DFT results

[GGA-PBEsol] diffusion of the pair of substitutional S and a vacancy on Co sites along the Σ11 (113)[1-10] symmetric tilt grain boundary in fluorite CoSi2 (remark: not checked against measurements; a lower path may exist): energy barrier to migration along [1-10] = 4.15 eV
[r²SCAN] NbC (niobium carbide) [Fm-3m], Ag diffusion via vacancies, substitutional on the C site, paired with V_C (remark: not checked against measurements; activation energies built on it missed their lab check): activation energy for migration in three dimensions = 3.13 eV, highest saddle-point energy for solute jumps, relative to the most stable solute–vacancy pair = 2.85 eV
[r²SCAN] diffusion of the interstitial F along the coincidence interface of Si-terminated CoSi2(111) with β-Si3N4(0001), 4:1 coincidence cell, rotation angle 0°, Si3N4 strained by -1.2% and -1.2% (remark: this method missed its lab check; an idealized interface; depends on the coverage, as the cell is narrow): energy barrier to migration along [-101] = 1.48 eV, energy barrier to migration along [1-21] = 1.48 eV
[HSE06 on r²SCAN geometries] V2N (vanadium nitride) [P-31m], interstitial Ag diffusion (remark: not checked against measurements; a hybrid on so coarse a k-mesh is unreliable in a metal): migration energy in the (001) plane = 2.13 eV
[RPBE] diffusion of the pair of substitutional Si and a vacancy on Ru sites along the Σ5 (210)[001] symmetric tilt grain boundary in CsCl-type RuAl (remark: not checked against measurements): energy barrier to migration along [001] = 2.40 eV
[GGA-PBEsol] diffusion of the pair of substitutional S and a vacancy on Al sites in bulk CsCl-type RhAl (remark: not checked against measurements): migration energy = 2.12 eV
[optB86b-vdW on r²SCAN geometries] Hf [P63/mmc], Fe diffusion via vacancies, substitutional on the Hf site, paired with V_Hf (remark: not checked against measurements): migration energy in the (001) plane = 0.66 eV, upper bound on the migration barrier for three-dimensional diffusion = 0.66 eV, highest saddle-point energy for solute jumps, relative to the most stable solute–vacancy pair = 0.68 eV, solute–vacancy binding energy (positive = attractive) = 0.05 eV
[PBEsol on r²SCAN geometries] Ir-Al compound IrAl [Pm-3m], Sn diffusion via vacancies, starting from Sn_Ir + V_Ir, lowest-energy pair with Sn moved to the Al site (remark: not checked against measurements; a lower resting form in this method isn't counted; activation energies built on it missed their lab check): activation energy for migration in three dimensions = 4.12 eV, highest saddle-point energy for solute jumps, relative to the most stable solute–vacancy pair = 4.12 eV
[PBEsol on r²SCAN geometries] Al [Fm-3m], Y diffusion via vacancies, substitutional on the Al site, paired with V_Al (remark: not checked against measurements): activation energy for migration in three dimensions = 0.48 eV, highest saddle-point energy for solute jumps, relative to the most stable solute–vacancy pair = 0.39 eV, solute–vacancy binding energy (positive = attractive) = 0.12 eV
[HSE] diffusion of the O vacancy along the (210) twin boundary in monoclinic HfO2, charge +2 (remark: the same calculation in r2SCAN missed its lab check; no finite-size charge correction; the two grains differ in potential): energy barrier to migration along [001] = 1.02 eV, migration activation energy in-plane, at right angles to [001] = 1.83 eV, minimum migration barrier over directions, relative to the bulk value = 0.18 eV
[r²SCAN] TiSi (titanium silicide) [Pnma], Rh diffusion via vacancies, on the Si site, paired with a V_Si, axes b < c < a (remark: not checked against measurements; an upper bound; activation energies built on it missed their lab check): activation energy for migration in the [010] direction = 2.25 eV, upper bound on the migration barrier for three-dimensional diffusion = 3.04 eV, highest saddle-point energy for solute jumps, relative to the most stable solute–vacancy pair = 1.75 eV
[RPBE on r²SCAN geometries] WSi2 (tungsten silicide) [I4/mmm], interstitial Os diffusion (remark: not checked against measurements): migration energy in the (001) plane = 2.67 eV, activation energy for migration in three dimensions = 2.94 eV